At the r2SCAN meta-GGA level, LaAg₂Zn [Cmcm, no. 63] shows a number of electrons in occupied 5d states per La atom of 2.4, a centroid of the occupied La 5d PDOS (EF = 0) of -1.99 eV, a number of electrons in occupied 4f states per La atom of 0.2, a centroid of the occupied La 4f PDOS (EF = 0) of -1.61 eV, a number of electrons in occupied 4d states per Ag atom of 9.8 and a centroid of the occupied Ag 4d PDOS (EF = 0) of -5.10 eV. According to r2SCAN meta-GGA, Co3CdN [Pm-3m] has a number of electrons in occupied 3d states per Co atom of 7.8, a centroid of the occupied Co 3d PDOS (EF = 0) of -2.00 eV, a number of electrons in occupied 4d states per Cd atom of 10, a centroid of the occupied Cd 4d PDOS (EF = 0) of -9.16 eV, a number of electrons in occupied 2p states per N atom of 4.3 and a centroid of the occupied N 2p PDOS (EF = 0) of -6.60 eV. According to r2SCAN meta-GGA, CaPd₄Si₂ [P4₂/mnm, no. 136] has a number of electrons in occupied 4d states per Pd atom of 9.3, a centroid of the occupied Pd 4d PDOS (EF = 0) of -3.58 eV, a number of electrons in occupied 3p states per Si atom of 2.9 and a centroid of the occupied Si 3p PDOS (EF = 0) of -3.84 eV. According to r²SCAN+rVV10, C4H10N4O6 [P21/c] has a number of electrons in occupied 2p states per N atom of 4.2 and a DOS-weighted average of E − E_VBM over occupied N 2p states of -4.71 eV. According to r²SCAN+U, CsCoF₄ [I4/mcm, no. 140] has a number of electrons in occupied 5p states per Cs atom of 6.0, a DOS-weighted average of E − E_VBM over occupied Cs 5p states of -4.78 eV, a number of electrons in occupied 3d states per Co atom of 6.6, a DOS-weighted average of E − E_VBM over occupied Co 3d states of -4.26 eV, a number of electrons in occupied 2p states per F atom of 5.7 and a DOS-weighted average of E − E_VBM over occupied F 2p states of -2.05 eV. At the r²SCAN+U level, FrCoVF₆ [C2/m, no. 12] shows a number of electrons in occupied 3d states per Co atom of 7.1, a DOS-weighted average of E − E_VBM over occupied Co 3d states of -2.90 eV, a number of electrons in occupied 3d states per V atom of 2.9, a DOS-weighted average of E − E_VBM over occupied V 3d states of -2.52 eV, a number of electrons in occupied 2p states per F atom of 5.7 and a DOS-weighted average of E − E_VBM over occupied F 2p states of -4.99 eV. At the r²SCAN+rVV10 level, Rb₂PtAs₂S₆ [P-3, no. 147] shows a number of electrons in occupied 4p states per As atom of 2.8, a number of electrons in occupied 3p states per S atom of 4.6 and a DOS-weighted average of E − E_VBM over occupied S 3p states of -2.84 eV. According to r2SCAN meta-GGA, V4Mo2Al3C3 [C2/c] has a number of electrons in occupied 3d states per V atom of 3.9, a centroid of the occupied V 3d PDOS (EF = 0) of -2.66 eV, a number of electrons in occupied 4d states per Mo atom of 5.2, a centroid of the occupied Mo 4d PDOS (EF = 0) of -3.53 eV, a number of electrons in occupied 3p states per Al atom of 2.3 and a centroid of the occupied Al 3p PDOS (EF = 0) of -3.57 eV. At the r²SCAN+U level, BaYFe₄O₇ [P2₁, no. 4] shows a number of electrons in occupied 2p states per O atom of 5.2 and a DOS-weighted average of E − E_VBM over occupied O 2p states of -3.90 eV. According to r2SCAN meta-GGA, Li4Ir2GaSi [P-4m2] has a number of electrons in occupied 3p states per Si atom of 3.1 and a centroid of the occupied Si 3p PDOS (EF = 0) of -4.02 eV. At the r2SCAN meta-GGA level, ZrPd₄Au₇ [P-1, no. 2] shows a number of electrons in occupied 4d states per Zr atom of 2.8, a centroid of the occupied Zr 4d PDOS (EF = 0) of -3.55 eV, a number of electrons in occupied 4d states per Pd atom of 9.4, a centroid of the occupied Pd 4d PDOS (EF = 0) of -2.53 eV, a number of electrons in occupied 5d states per Au atom of 9.7 and a centroid of the occupied Au 5d PDOS (EF = 0) of -4.54 eV. At the r2SCAN meta-GGA level, Cs2SrAs2O7 [C2/c] shows a number of electrons in occupied 5p states per Cs atom of 6.0, a DOS-weighted average of E − E_VBM over occupied Cs 5p states of -6.01 eV, a number of electrons in occupied 4s states per As atom of 0.5, a DOS-weighted average of E − E_VBM over occupied As 4s states of -7.70 eV, a number of electrons in occupied 4p states per As atom of 1.2 and a DOS-weighted average of E − E_VBM over occupied As 4p states of -3.95 eV. At the r2SCAN meta-GGA level, LiReO₄ [P-1, no. 2] shows a number of electrons in occupied 5d states per Re atom of 3.8, a DOS-weighted average of E − E_VBM over occupied Re 5d states of -4.00 eV, a number of electrons in occupied 2p states per O atom of 4.7 and a DOS-weighted average of E − E_VBM over occupied O 2p states of -1.82 eV. At the r2SCAN meta-GGA level, Sr₂H₃B₅O₁₁ [C2, no. 5] shows a number of electrons in occupied 1s states per H atom of 0.3, a DOS-weighted average of E − E_VBM over occupied H 1s states of -5.41 eV, a number of electrons in occupied 2p states per B atom of 1.1, a DOS-weighted average of E − E_VBM over occupied B 2p states of -5.01 eV, a number of electrons in occupied 2p states per O atom of 5.0 and a DOS-weighted average of E − E_VBM over occupied O 2p states of -2.66 eV. At the r2SCAN meta-GGA level, Ce₂Zn₅Sn [Cmcm, no. 63] shows a number of electrons in occupied 5d states per Ce atom of 2.7, a centroid of the occupied Ce 5d PDOS (EF = 0) of -2.08 eV, a number of electrons in occupied 4f states per Ce atom of 1.2, a centroid of the occupied Ce 4f PDOS (EF = 0) of -0.32 eV, a number of electrons in occupied 3d states per Zn atom of 9.9 and a centroid of the occupied Zn 3d PDOS (EF = 0) of -7.35 eV. According to r²SCAN+U, MnFe₂(PO₄)₃ [C2/c, no. 15] has a number of electrons in occupied 2p states per O atom of 5.1 and a DOS-weighted average of E − E_VBM over occupied O 2p states of -3.14 eV. At the r²SCAN+rVV10 level, C₁₀H₉N₃O₄ [P-1, no. 2] shows a number of electrons in occupied 2p states per C atom of 2.7, a DOS-weighted average of E − E_VBM over occupied C 2p states of -4.74 eV, a number of electrons in occupied 1s states per H atom of 0.6, a DOS-weighted average of E − E_VBM over occupied H 1s states of -5.96 eV, a number of electrons in occupied 2p states per O atom of 4.5 and a DOS-weighted average of E − E_VBM over occupied O 2p states of -3.28 eV. According to r²SCAN+rVV10, ordered Mg₀.₂₅Cd₀.₇₅Te [I-42m, no. 121] has a number of electrons in occupied 4d states per Cd atom of 10, a DOS-weighted average of E − E_VBM over occupied Cd 4d states of -8.13 eV, a number of electrons in occupied 5s states per Te atom of 1.9, a DOS-weighted average of E − E_VBM over occupied Te 5s states of -10.58 eV, a number of electrons in occupied 5p states per Te atom of 5.1 and a DOS-weighted average of E − E_VBM over occupied Te 5p states of -1.82 eV. At the r2SCAN meta-GGA level, HfPd₆Ge [Cmmm, no. 65] shows a number of electrons in occupied 4p states per Ge atom of 2.6 and a centroid of the occupied Ge 4p PDOS (EF = 0) of -4.53 eV. According to r2SCAN meta-GGA, BiIrS [Pca21] has a number of electrons in occupied 3p states per S atom of 4.4 and a DOS-weighted average of E − E_VBM over occupied S 3p states of -4.32 eV. According to r2SCAN meta-GGA, TaNi₁₂Sn₃ [P4/mmm, no. 123] has a number of electrons in occupied 5p states per Sn atom of 3.0 and a centroid of the occupied Sn 5p PDOS (EF = 0) of -4.75 eV. According to r²SCAN+rVV10, C₁₇H₁₄Cl₂O₄ [P-1, no. 2] has a number of electrons in occupied 3p states per Cl atom of 5.1 and a DOS-weighted average of E − E_VBM over occupied Cl 3p states of -3.16 eV. According to r²SCAN+rVV10, Tl₃PbPu₂S₆ [C2/m, no. 12] has a number of electrons in occupied 6s states per Tl atom of 1.9, a centroid of the occupied Tl 6s PDOS (EF = 0) of -4.74 eV, a number of electrons in occupied 6p states per Tl atom of 0.9, a number of electrons in occupied 6s states per Pb atom of 1.9, a centroid of the occupied Pb 6s PDOS (EF = 0) of -7.06 eV and a number of electrons in occupied 6p states per Pb atom of 1.4. At the r²SCAN+rVV10 level, C₆H₄BaN₂O₅ [P-1, no. 2] shows a number of electrons in occupied 5p states per Ba atom of 6.0, a DOS-weighted average of E − E_VBM over occupied Ba 5p states of -10.13 eV, a number of electrons in occupied 2p states per C atom of 2.7, a DOS-weighted average of E − E_VBM over occupied C 2p states of -4.52 eV, a number of electrons in occupied 2p states per O atom of 4.6 and a DOS-weighted average of E − E_VBM over occupied O 2p states of -2.84 eV. At the r²SCAN+rVV10 level, C₁₂H₁₄F₃NO₄SSn [P-1, no. 2] shows a number of electrons in occupied 2p states per N atom of 3.5, a DOS-weighted average of E − E_VBM over occupied N 2p states of -4.24 eV, a number of electrons in occupied 1s states per H atom of 0.7, a DOS-weighted average of E − E_VBM over occupied H 1s states of -5.22 eV, a number of electrons in occupied 5s states per Sn atom of 1.7 and a DOS-weighted average of E − E_VBM over occupied Sn 5s states of -4.07 eV. At the r²SCAN+rVV10 level, Rb₂KAgCl₄ [Cmcm, no. 63] shows a number of electrons in occupied 3p states per Cl atom of 5.7 and a DOS-weighted average of E − E_VBM over occupied Cl 3p states of -1.41 eV. At the r2SCAN meta-GGA level, YIrAs [I4₁md, no. 109] shows a number of electrons in occupied 4p states per As atom of 3.7 and a centroid of the occupied As 4p PDOS (EF = 0) of -4.19 eV. According to r²SCAN+rVV10, K₃SnBr₆ [R-3, no. 148] has a number of electrons in occupied 3p states per K atom of 6.0, a DOS-weighted average of E − E_VBM over occupied K 3p states of -13.15 eV, a number of electrons in occupied 5s states per Sn atom of 1.6, a DOS-weighted average of E − E_VBM over occupied Sn 5s states of -6.20 eV, a number of electrons in occupied 5p states per Sn atom of 1.7 and a number of electrons in occupied 4p states per Br atom of 5.6. At the r2SCAN meta-GGA level, Mg₃In [R-3m, no. 166] shows a number of electrons in occupied 5s states per In atom of 1.7, a centroid of the occupied In 5s PDOS (EF = 0) of -5.65 eV, a number of electrons in occupied 5p states per In atom of 3.6 and a centroid of the occupied In 5p PDOS (EF = 0) of -2.56 eV. According to r2SCAN meta-GGA, La₃RhGa₃Sn₂ [P-62m, no. 189] has a number of electrons in occupied 5d states per La atom of 2.2, a centroid of the occupied La 5d PDOS (EF = 0) of -2.29 eV, a number of electrons in occupied 4f states per La atom of 0.2, a centroid of the occupied La 4f PDOS (EF = 0) of -1.75 eV, a number of electrons in occupied 4d states per Rh atom of 8.2 and a centroid of the occupied Rh 4d PDOS (EF = 0) of -2.59 eV. At the r2SCAN meta-GGA level, YRu2Ge2B [P4/mmm] shows a number of electrons in occupied 4d states per Y atom of 2.1, a centroid of the occupied Y 4d PDOS (EF = 0) of -3.22 eV, a number of electrons in occupied 4d states per Ru atom of 7.4, a centroid of the occupied Ru 4d PDOS (EF = 0) of -3.42 eV, a number of electrons in occupied 4s states per Ge atom of 1.3 and a centroid of the occupied Ge 4s PDOS (EF = 0) of -9.98 eV. According to r²SCAN+U, Sr2LaTi2O7 [Cm] has a number of electrons in occupied 5d states per La atom of 1.2, a centroid of the occupied La 5d PDOS (EF = 0) of -5.53 eV, a number of electrons in occupied 4f states per La atom of 0.2, a centroid of the occupied La 4f PDOS (EF = 0) of -4.68 eV, a number of electrons in occupied 3d states per Ti atom of 2.1 and a centroid of the occupied Ti 3d PDOS (EF = 0) of -5.33 eV.